Calculated properties

B2 on the Al/Sc-terminated (111) surface of Al3Sc | optB88-vdW//rev-vdW-DF2 (remark: the same calculation in rev-vdW-DF2 missed its lab check; the surface itself rearranges; an adsorbed atom has sunk below the surface) | formation energy with BH3(g) and H2(g) as reference states -1.40 eV
Ni(CH3NC(CH3)NCH2)(Me-amd) adsorbed on Ni/Si-terminated NiSi(111), Me-amd: N,N'-dimethylacetamidinate | RPBE//rev-vdW-DF2 (remark: the same calculation in rev-vdW-DF2 missed its lab check) | formation energy relative to Ni(s), CH4(g), NH3(g) and H2(g) 9.17 eV
Al(CH3CH(CH2)CH3)2Cp adsorbed on Al-terminated θ-CuAl2(001) | RPBE//rev-vdW-DF2 (remark: the same calculation in rev-vdW-DF2 missed its lab check) | E_form vs. Al(CH3CH(CH2)CH3)2Cp(g) 0.50 eV | E_f [reference phases: Al(s), CH4(g), H2(g)] 13.35 eV
O adatom on Rh(211) | rev-vdW-DF2 (remark: this method missed its lab check) | formation energy with H2O(g) and H2(g) as reference states 0.09 eV